Simulation summary

Compound  Space group  Case  Theory  Remark  Result
L12 PdPt3  -  -  WC  -  average DOS within approximately ±0.2 eV of the Fermi level 1.797 states/eV per atom
Pb3C2Ge  P3m1  -  SCAN  -  average DOS within approximately ±0.2 eV of the Fermi level 0.203 states/eV per atom
niobium monophosphide (NbP)  P6_3/mmc  started as NiAs type  RPBE  -  average DOS within approximately ±0.2 eV of the Fermi level 0.440 states/eV per atom; E − E(I41md) 51.60 meV atom⁻¹
BAlAsSb  Pmm2  -  LDA  doubtful  average DOS within approximately ±0.2 eV of the Fermi level 0.048 states/eV per atom
HfWFe2  Pmmm  on the lattice of HfWRu2  PBE  -  average DOS within approximately ±0.2 eV of the Fermi level 0.993 states/eV per atom; average Fermi velocity 2.689 10⁵ m/s; DOS spin polarization near EF 37.96 %; largest on-site spin moment 1.417 Bohr magnetons
Cd4SnS3Te2  I4mm  at 1 GPa  r²SCAN  -  average DOS within approximately ±0.2 eV of the Fermi level 0.141 states/eV per atom
CrOsHgZn  P4mm  at 8 GPa  LAK  -  average DOS within approximately ±0.2 eV of the Fermi level 0.642 states/eV per atom; average Fermi velocity 3.308 10⁵ m/s; DOS spin polarization near EF 67.72 %; largest on-site spin moment 3.509 Bohr magnetons
TiTaRu2  P4/mmm  -  PBE  -  average DOS within approximately ±0.2 eV of the Fermi level 0.827 states/eV per atom; average Fermi velocity 2.977 10⁵ m/s
RuCoAl2  P4/mmm  -  PBE  -  average DOS within approximately ±0.2 eV of the Fermi level 0.554 states/eV per atom; average Fermi velocity 3.966 10⁵ m/s; GH 109.6 GPa; VRH Young's modulus 275.4 GPa; elastic modulus C11 301.6 GPa; elastic modulus C12 124.2 GPa
WNbCN  I-4m2  -  AM05  -  average DOS within approximately ±0.2 eV of the Fermi level 0.502 states/eV per atom
GaVS2Se2  P2/m  -  r²SCAN+rVV10  -  average DOS within approximately ±0.2 eV of the Fermi level 0.441 states/eV per atom; DOS spin polarization near EF 34.45 %; largest on-site spin moment 0.910 Bohr magnetons
Mn2CoPd  P4/mmm  -  TPSS  -  average DOS within approximately ±0.2 eV of the Fermi level 0.486 states/eV per atom; average Fermi velocity 3.608 10⁵ m/s; DOS spin polarization near EF 59.74 %; largest on-site spin moment 3.489 Bohr magnetons
Nb2S2SeTe  P3m1  -  PBE  -  average DOS within approximately ±0.2 eV of the Fermi level 0.908 states/eV per atom
ScZrH4  R-3m  -  LDA  -  average DOS within approximately ±0.2 eV of the Fermi level 0.259 states/eV per atom
W2Mo  I4/mmm  -  PBEsol  -  average DOS within approximately ±0.2 eV of the Fermi level 0.519 states/eV per atom; average Fermi velocity 7.257 10⁵ m/s; Drude ħω_p (rms average over x, y and z) 7.823 eV; basal-plane Drude plasma energy ħω_p 7.845 eV; ωp ∥ c 7.780 eV; orientation-averaged ρλ product 7.429 10⁻¹⁶ Ω m²
PbReO3  P6_3mc  -  PW91  -  average DOS within approximately ±0.2 eV of the Fermi level 0.433 states/eV per atom
HfSTe  R3m  -  LDA  -  average DOS within approximately ±0.2 eV of the Fermi level 0.389 states/eV per atom; average Fermi velocity 2.095 10⁵ m/s
Zr2CO  R-3m  -  LDA  -  average DOS within approximately ±0.2 eV of the Fermi level 0.296 states/eV per atom; average Fermi velocity 7.061 10⁵ m/s
Li2ErIn  Fm-3m  -  LDA  doubtful  average DOS within approximately ±0.2 eV of the Fermi level 4.429 states/eV per atom; average Fermi velocity 0.521 10⁵ m/s
Zr2NbN3  P-3m1  -  PBE  -  average DOS within approximately ±0.2 eV of the Fermi level 0.378 states/eV per atom
WPCl  P-6m2  -  PW91  -  average DOS within approximately ±0.2 eV of the Fermi level 0.640 states/eV per atom
HfVO4  I-4m2  -2% biaxial strain in the (001) plane  PBE  doubtful: the differences between the cells may be largely numerical noise or rounding  average DOS within approximately ±0.2 eV of the Fermi level 0.577 states/eV per atom
hafnium(IV) telluride (HfTe2)  P-3m1  -  optB88-vdW  -  average DOS within approximately ±0.2 eV of the Fermi level 0.184 states/eV per atom; average Fermi velocity 3.733 10⁵ m/s
BaCdAlSi2  P3m1  -  PBE  -  average DOS within approximately ±0.2 eV of the Fermi level 0.467 states/eV per atom
Cd2CrO4  I4/mmm  at 15 GPa  PBE  -  average DOS within approximately ±0.2 eV of the Fermi level 0.296 states/eV per atom; DOS spin polarization near EF 82.99 %; largest on-site spin moment 1.691 Bohr magnetons
WGeSi  Cmcm  +2% biaxial strain in the (010) plane, other dimensions held  LAK  doubtful  average DOS within approximately ±0.2 eV of the Fermi level 0.094 states/eV per atom
cupric selenide (CuSe)  P4/nmm  -  LDA  -  average DOS within approximately ±0.2 eV of the Fermi level 0.672 states/eV per atom; average Fermi velocity 4.796 10⁵ m/s
Hg2STe  P4/mmm  -  LDA  -  average DOS within approximately ±0.2 eV of the Fermi level 0.417 states/eV per atom; average Fermi velocity 6.887 10⁵ m/s; E − E(Pmmn) 60.02 meV atom⁻¹
Ni2CuZn3  P4/mmm  +1% biaxial strain in the (110) plane  RPBE  -  average DOS within approximately ±0.2 eV of the Fermi level 0.423 states/eV per atom; strain energy 1.913 meV atom⁻¹; ⟨σ∥⟩ (tension positive) 2.227 GPa
B1 lanthanum monosulphide  -  -  PBE  -  average DOS within approximately ±0.2 eV of the Fermi level 0.578 states/eV per atom; average Fermi velocity 6.896 10⁵ m/s
SbSe3  P4/mmm  +3.6% shear strain between [001] and [100]  PBEsol  -  average DOS within approximately ±0.2 eV of the Fermi level 0.560 states/eV per atom; strain energy 0.931 meV atom⁻¹; shearing stress (τ) 0.356 GPa
WPt3  I4/mmm  -2.25% biaxial strain in the (001) plane, other dimensions held  PBE  -  average DOS within approximately ±0.2 eV of the Fermi level 0.641 states/eV per atom; average Fermi velocity 4.693 10⁵ m/s; strain energy 32.67 meV atom⁻¹; ⟨σ∥⟩ (tension positive) -16.09 GPa